[r2SCAN+rVV10] HfCp(NMe2)3 adsorbed on bare Cu(111), undissociated, 0.67 molecules/nm²: shortest bond from adsorbate N to surface Cu = 2.20 Å, largest change in Hf-N bond length on adsorption = 0.082 Å, largest change in Hf-C bond length on adsorption = 0.053 Å, largest change in C-N bond length on adsorption = 0.020 Å